First-principles data

According to learned potential, on a structure that it relaxed and DFT didn't, the (100) surface of HfTa3C4 (Pm-3m) (slab: large) has an oxygen adsorption energy predicted by a machine-learning interatomic potential on a structure optimised by the potential rather than by DFT of 0.005 eV.

According to learned potential, on a structure that it relaxed and DFT didn't, Ni2In-type GaMnNi (101̄2) (slab: large) has an oxygen adsorption energy predicted by a machine-learning interatomic potential on a structure optimised by the potential rather than by DFT of -0.344 eV.

According to learned potential, on a structure that it relaxed and DFT didn't, monoclinic C₅Nb₆ (131) (slab: large) has an oxygen adsorption energy predicted by a machine-learning interatomic potential on a structure optimised by the potential rather than by DFT of -1.376 eV.

According to learned potential, on a structure that it relaxed and DFT didn't, Bi₄InS₇ (001) (Cm, monoclinic) has an oxygen adsorption energy predicted by a machine-learning interatomic potential on a structure optimised by the potential rather than by DFT of 0.56 eV.